DFT results

- clean amorphous InGaZnO4, surface Zn atom (bonded to 3 O, and to F of the adsorbate; 1.6 Å below the adsorbate-free surface's top heavy atom) beside intact adsorbed WF6, 0.86 nm⁻² coverage: r2SCAN+rVV10 (remark: one small patch, and a learned potential made the glass; partly dissociated, with a bond stretched by over 18%; a bond of the surface opens) shortest bond length Zn-O 1.90 Å, longest bond length Zn-O 2.06 Å, bond length Zn-F (to the adsorbate) 2.19 Å